Simulation summary

Within DD-PBE0 on HSE06 geometries, germanium incorporated on the aluminum sublattice in w-aluminum nitride (charge 0, spin 1/2, about Cs symmetry, nucleus: Al with 4 N at 1.86 to 1.90 Å, 3.17 Å from the atom with the most spin, mean of 2 alike) (remark: this charge is never the stable one) is found to have a ²⁷Al nuclear quadrupole coupling constant (NQCC) of 2.05 MHz and a spin density integrated over the atom's Voronoi cell of 0.009 electrons. Arsenic incorporated on the aluminum sublattice in alpha-alumina (charge +1, spin 1/2, about C3 symmetry, nucleus: Al with 6 O at 1.83 to 2.02 Å, 2.73 Å from the atom with the most spin) was studied in DFT-HSE06 (remark: this charge is never the stable one), where its ²⁷Al nuclear quadrupole coupling constant (NQCC) equals 4.71 MHz, its nuclear quadrupole coupling asymmetry η equals 0.00, its spin density integrated over the atom's Voronoi cell equals -0.001 electrons and its PAW-sphere p spin population of the atom equals -0.001 electrons.